Computed values

(11-20) rhombohedral In4AlN3P2 surface [R3m], d_slab = 5.5 Å by BEEF-vdW (remark: doubtful: it includes the strain energy of another functional's geometry) => surface energy 0.57 J/m²
(100) tetragonal CdZn2SSe2 surface [I-4m2], d_slab = 4.0 Å by PBEsol => surface energy 0.33 J/m²